Simulation summary

compound  space group  method  result
Zr4W  I4/m  GAM  mean atomic volume 22 A^3/atom
tetragonal Ag1 Pt2 Ta1  I4/mmm, no. 139  DFT-HSE06  Debye temperature ΘD from the average sound velocity 301.4 K